Simulation summary

WMn2O5 in #9 | r2SCAN+U | calculated electronic band gap: 2.10 eV
Ti3CrLi2N6 in #6 | r²SCAN | shear modulus: 77 GPa | E-modulus: 196 GPa
CrTiB3 in #63 | r²SCAN | mean atomic volume: 8.5 A^3/atom
rutile magnesium difluoride | diffusion Monte Carlo on cohesion (with LDA's fixed nodes, against r2SCAN) | cohesive energy correction ΔE_coh from diffusion quantum Monte Carlo: -0.01 eV/atom
Al4Co3 in #166 | r²SCAN | mean atomic volume: 12.7 A^3/atom
MoGa3Zn2O8 in #95 | HSE06 | calculated electronic band gap: 2.13 eV
Mn7V2Nb3 (100) surface in #123 | r²SCAN | surface energy: 2.16 J/m²
K2BaTiS5 in P21 | rev-vdW-DF2 | mean atomic volume: 24.8 A^3/atom
Ta2CrMnN2 in #99, double counting: following, bands: pbesol, kelvin: 600 | PBEsol+DMFT at 600 K, paramagnetic | paramagnetic DMFT band gap: 0.0 eV | mass enhancement m*/m from DFT+DMFT: 2.48 | DMFT Sommerfeld coefficient Cel/T per formula unit: 42.0 mJ/(mol K²) | long-time μ_loc (DMFT): 1.60 μB | instantaneous local moment (DFT+DMFT): 2.41 μB
MoNi3As3 in Pnma | r2SCAN+rVV10 | ρ: 8.51 g/cm3 | ΔE vs. competing phases: 104 meV per atom | energy of cohesion: 4.49 eV/atom | DOS(EF): 0.57 per eV per atom
HgCu2SiTe2S2 (100) surface in #5 | r²SCAN | ionization potential (IP): 4.82 eV
RuFe3Y2 in #166 | PBEsol | mean atomic volume: 15.8 A^3/atom
HfLa2O5 in #62 | r²SCAN | ΔHf: -3.77 eV/atom
BaCl2F7 in #1 | r²SCAN | mean atomic volume: 16.7 A^3/atom
Pd3NiAgSe4 (100) surface in #4, NM calculation | r²SCAN | work function: 4.93 eV
Cr2CN in #194, double counting: fixed, bands: r2scan, kelvin: 600 | r2SCAN+DMFT at 600 K with a fixed double counting, paramagnetic | paramagnetic DMFT band gap: 0.0 eV | largest dynamically screened local magnetic moment along a single axis in the paramagnetic phase (DMFT): 0.73 μB | maximum instantaneous local moment along a single axis (DMFT): 2.05 μB
La2SiN2S2 in #14 | r2SCAN+rVV10 | ΔHf: -1.90 eV/atom
ZrGaAuO4 in #129 | r²SCAN | mean atomic volume: 15.4 A^3/atom
PtLa2O5 in #84 | r²SCAN | mean atomic volume: 15.5 A^3/atom
InVNbTi in #123 | r²SCAN | bulk elastic modulus: 125 GPa
Ga4O5 in #4 | r²SCAN | ρ: 5.61 g/cm3 | ΔE vs. competing phases: 31 meV per atom | energy of cohesion: 4.75 eV/atom
Al3Pt2V in #12 | r²SCAN | ρ: 9.94 g/cm3 | ΔE vs. competing phases: 58 meV per atom | energy of cohesion: 5.34 eV/atom | DOS(EF): 0.27 per eV per atom
Ir3Cr2Ti in #123 | r²SCAN | mean atomic volume: 14.1 A^3/atom
Hf2SiO6 in #2 | r²SCAN | ρ: 7.99 g/cm3 | ΔE vs. competing phases: 48 meV per atom
AlSi2C2N in #186 | diffusion Monte Carlo on cohesion (with LDA's fixed nodes) | DMC atomization energy per atom: 6.28 eV/atom
IrCo6 in #12 | r²SCAN | mean atomic volume: 11.5 A^3/atom
double perovskite MnCoNd2O6 | r2SCAN+U | ΔHf: -2.80 eV/atom
Cu2SiO3(SeO3) in P-1 | HSE06+D3 | total magnetic moment per atom: 0.00 μB per atom
RbBeSb in P63/mmc | r²SCAN | ρ: 4.01 g/cm3 | ΔE vs. competing phases: 51 meV per atom | energy of cohesion: 2.70 eV/atom
Cu2Te (dicopper telluride) in #214, NM calculation | r2SCAN+rVV10 | calculated electronic band gap: 0.00 eV [lab value: Cu2Te (hexagonal): band gap = 1.1 eV (300 K, direct, uncertain)]
RhMnCuO4 in #74 | r2SCAN+rVV10 | largest site-resolved magnetic moment: 2.74 μB | Js: 0.48 T | E(lowest non-FM order) − E(FM): 5 meV per magnetic atom [lab value: RhMnCuO4 (spinel, Fd-3m): saturation moment per atom = 0.336 μB]
GaYO3 in #88, NM calculation | r²SCAN | mean atomic volume: 12.2 A^3/atom